First-principles data

1. cubic SrTiO3 (#221): vdW-DF-cx a-axis length 3.900 Å [experiment: a = 3.905 Å]
2. cubic PrB6 (praseodymium boride) (#221): rev-vdW-DF2 a-axis length 4.134 Å [experiment: a = 4.129 Å (CaB6 type)]
3. spinel ZnGa2O4 (#227): r²SCAN+D3 a-axis length 8.305 Å [experiment: a = 8.34 Å (H1_1 (spinel type), diffraction)]
4. PdTe2 (P-3m1): BEEF-vdW a-axis length 4.138 Å, c-axis lattice parameter 5.295 Å [experiment: a = 4.037, c = 5.132 Å (merenskyite)]